Crystal	Space group	Theory	Result
Rh3CuAl2	P4/mmm	r2SCAN	ρ 9.05 g/cm3; decomposition energy (negative if stable) 29 meV per atom; cohesive energy (E_coh) 5.35 eV/atom; electronic density of states at the Fermi level N(E_F) 0.43 per eV per atom
Bi2Ge3O9	P63/m	DD-RSH-CAM with spin-orbit coupling	computed difference between the lowest direct and fundamental band gaps (E_dir − E_g) in DD-RSH-CAM 0.00 eV
tetragonal Y2NiBi4	P-4m2, no. 115	r2SCAN+rVV10	mean energy for a set of vacant lattice sites 0.90 eV
RbPbPS4	P212121	r2SCAN	shear modulus 7 GPa; tensile modulus 18 GPa